Calculated properties

HSE06 hybrid DFT predicts that near-interfacial interstitial C in a stack of nitrided SiO2 on the polar faces of 4H-SiC (5.5 Å into the amorphous SiO2 from interface 1, the Si face, (0001), of 4H-SiC against nitrided SiO2, bonded to 1 O + 1 Si at charge +2, bonded to 1 O + 2 Si at charge -1) (remark: one site in one model; the defect moves or rebonds away from this site; this method missed its lab check) has an isotropic C-13 hyperfine parameter of the atom with the largest spin population, charge -1 of 58.7 MHz.